Computed values

Q: What does r2SCAN+rVV10 give for a surface N atom (bonded to 3 Si, and to Si of the adsorbate; level with the adsorbate-free surface's top heavy atom) beside intact adsorbed SiMe2(NMe2)2 on bare β-Si3N4(0001) (coverage 0.67 per nm²) (remark: the surface is metastable, as it has a lower form; at best metastable, as a reacted form is lower)?
A: The smallest bond length d(N–Si) is 1.72 Å, the length of the longest nitrogen–silicon bond is 1.82 Å and the substrate–adsorbate bond distance d(N–Si) is 2.16 Å.